DFT-r2SCAN predicts that the cesium ruthenium oxide Cs2RuO4 [#62] has a mean net atomic charge of Cs from Bader analysis of 0.89 e, a mean net atomic charge of Ru from Bader analysis of 2.04 e and a mean net atomic charge of O from Bader analysis of -0.95 e.
DFT-r2SCAN predicts that the Pd-Cu-Al compound PdCu2Al4 [#139] has a n(Pd 4d) per atom summed over filled states of 9.4, a palladium 4d band centre (filled states only, Fermi level at zero) of -4.84 eV, a n(Cu 3d) per atom summed over filled states of 9.7, a copper 3d band centre (filled states only, Fermi level at zero) of -4.29 eV, a n(Al 3p) per atom summed over filled states of 2.4 and an aluminum 3p band centre (filled states only, Fermi level at zero) of -4.13 eV.
DFT-r2SCAN gives Rh2FeGe [I4/mmm] a formation energy from the elements of -0.40 eV atom⁻¹.
DFT-r2SCAN predicts that the cesium osmium fluoride Cs2OsF6 [#164] has a bulk modulus K of 25 GPa.
DFT-r2SCAN predicts that RhGe13Si17P [Pm] has a n(Si 3p) per atom summed over filled states of 2.7, a silicon 3p band centre (filled states only, Fermi level at zero) of -4.14 eV, a n(P 3p) per atom summed over filled states of 3.5 and a phosphorus 3p band centre (filled states only, Fermi level at zero) of -4.43 eV.
DFT-r2SCAN gives the La-Sc-Mg compound La4ScMg3 [#123] a CIELAB lightness L* of 81, a redness (a*) of 2, a yellowness (b*) of 2 and a C* (CIELAB color) of 3.
DFT-r2SCAN predicts that the La-Co-In compound La7Co2In3 [#65] has a PDOS(EF) of lanthanum 5d orbitals per eV per atom of La of 0.75, a PDOS(EF) of lanthanum 4f orbitals per eV per atom of La of 0.10, a PDOS(EF) of cobalt 3d orbitals per eV per atom of Co of 0.29, a PDOS(EF) of indium 5s orbitals per eV per atom of In of 0.017 and a PDOS(EF) of indium 5p orbitals per eV per atom of In of 0.37.
DFT-r2SCAN gives the Ti-Mn-Al compound TiMn6Al6 [#44] a mean net atomic charge of Ti from Bader analysis of 1.25 e, a mean net atomic charge of Mn from Bader analysis of -0.74 e and a mean net atomic charge of Al from Bader analysis of 0.53 e.